{"formula": "La3Ni5Zn4", "sg": "Cm", "xc": "r²SCAN", "total magnetic moment per atom [μB per atom]": 0.00}
{"formula": "Ca3BrCl2F3", "sg": "C2/m", "xc": "GGA-PBE", "total magnetic moment per atom [μB per atom]": 0.00}
{"formula": "Gd2FeSc2Cl4", "sg": "Cc", "xc": "r²SCAN", "remark": "the magnetic order is undecided", "total magnetic moment per atom [μB per atom]": 0.00}
{"formula": "Co2MnIn", "sg": "Fm-3m", "xc": "r²SCAN", "remark": "the magnetic order is undecided", "total magnetic moment per atom [μB per atom]": 0.00}
{"formula": "K3Ag3As2", "sg": "R-3m", "xc": "r²SCAN+rVV10", "total magnetic moment per atom [μB per atom]": 0.00}
{"formula": "HBO2", "sg": "R3", "xc": "r²SCAN", "total magnetic moment per atom [μB per atom]": 0.00}
{"formula": "ZrCoGeO", "sg": "P4/nmm", "xc": "r²SCAN", "total magnetic moment per atom [μB per atom]": 0.00}
{"formula": "KY2SbSe2", "sg": "P-3m1", "xc": "r²SCAN", "total magnetic moment per atom [μB per atom]": 0.00}
{"formula": "cubic CuZrF6", "sg": "Fm-3m", "xc": "r²SCAN", "remark": "the magnetic order is undecided", "total magnetic moment per atom [μB per atom]": 0.12}
{"formula": "SrFe4Al8", "sg": "I4/mmm", "xc": "r²SCAN", "total magnetic moment per atom [μB per atom]": 0.64}
{"formula": "Ba2TaO3N", "sg": "P4/nmm", "xc": "GGA-PBE", "total magnetic moment per atom [μB per atom]": 0.00}
{"formula": "Ti2CoGa8", "sg": "P4/mmm", "xc": "r²SCAN", "total magnetic moment per atom [μB per atom]": 0.00}
{"formula": "chalcopyrite CuGaS2", "sg": "I-42d", "xc": "r²SCANh", "total magnetic moment per atom [μB per atom]": 0.00}
{"formula": "Rb5Tl2In2I9", "sg": "Immm", "xc": "r²SCAN", "total magnetic moment per atom [μB per atom]": 0.00}
{"formula": "CsGdS2", "sg": "R-3m", "xc": "GGA-PBE", "total magnetic moment per atom [μB per atom]": 0.00}
{"formula": "K3MnO3I", "sg": "P63/m", "xc": "r²SCAN+rVV10", "total magnetic moment per atom [μB per atom]": 0.00}